DFT results

PdCu4Au (F-43m) / PBEsol / bulk modulus 173 GPa
AlFeO4 (P21/c) / r2SCAN (remark: not the ground state) / bulk modulus 229 GPa
PCl3 (P63) / rVV10 / bulk modulus 9 GPa
AlIn2GaO4F4 (Cm) / HSE06 / bulk modulus 122 GPa
Mg2YSnN (P4/mmm) / r2SCAN / bulk modulus 89 GPa
Rb3Cs3Cl2Br4 (C2) / HSE12 / bulk modulus 12 GPa
Sn4Ag (I4/mmm) / PET-OMat-S (machine-learned potential) / bulk modulus 48 GPa
Ti3MoWAl (I4/mmm) / PBEsol / bulk modulus 159 GPa
NbTi3Hf2N6 (P-3m1) / PBEsol / bulk modulus 290 GPa
Sr2AlNbO6 (Fm-3m) / PBEsol / bulk modulus 181 GPa
Cu3Ag2 (C2/m) / EAM (force field) / bulk modulus 111 GPa
ScY2Zn (P4/mmm) / PET-MAD-S 1.6 (machine-learned potential) / bulk modulus 49 GPa
HfCaP (P4/nmm) / PBEsol / bulk modulus 80 GPa
CoNbSi (F-43m) / PET-OMAD-S (machine-learned potential) / bulk modulus 203 GPa
PtPdSr2As2 (Pc) / PBEsol / bulk modulus 82 GPa
Al2V3Nb3 (I4mm) / HSE06 / bulk modulus 166 GPa
AgSc3Y2Se8 (R3m) / PBEsol / bulk modulus 61 GPa
Zr2MoSe3Te3 (Cm) / rVV10 (remark: not the ground state) / bulk modulus 27 GPa
ordered AlP0.5As0.25Sb0.25 (P-4m2) / PBEsol / bulk modulus 73 GPa
Ag2CaS2 (P-3m1) / r2SCAN / bulk modulus 66 GPa
Al2AgCuNi4 (Cmmm) / EAM (force field) (remark: doubtful: it relaxed to a cell whose proportions differ from the given one's by over 8%) / bulk modulus 94 GPa
zinc-blende AlAs, under 3 GPa pressure / PBEsol / bulk modulus 85 GPa [measured: AlAs (zincblende, F-43m) at ambient pressure: bulk modulus 74 GPa]
Ca2RbBO3Br2 (R32) / SevenNet-l3i5 (machine-learned potential) / bulk modulus 10 GPa
GaAlSSe2 (Cc) / MACE-MPA-0 (machine-learned potential) / bulk modulus 26 GPa
AgCeO (P4/nmm) / PBEsol / bulk modulus 73 GPa
Hf3W2 (R-3m) / PBEsol / bulk modulus 159 GPa
LuYPAsO8 (I-4m2) / PET-OMAD-S (machine-learned potential) / bulk modulus 133 GPa
Ta6C3N (R3) / PBEsol / bulk modulus 304 GPa
MoHf3 (Immm) / PET-MAD-S 1.6 (machine-learned potential) / bulk modulus 113 GPa
RhTa2Si2 (P4/mbm) / PET-OMat-S (machine-learned potential) (remark: doubtful: it relaxed to a cell whose proportions differ from the given one's by over 8%) / bulk modulus 194 GPa
ordered In0.25Ga0.75P0.5Sb0.5 (P-4m2) / PET-OMAD-S (machine-learned potential) / bulk modulus 59 GPa
ordered Zr1.5Ti0.5Pd (Amm2) / HSE06 / bulk modulus 133 GPa